DFT results

According to RPBE, a (100) film of CoNi3Si4 (ca. 8 Å thick, in the ordered crystal's own setting) has a work function Φ of 4.80 eV.

According to DFT (PBE), a (110) slab of tetrataenite (NiFe) (t_film = 10.5 Å) has a work function Φ of 4.40 eV.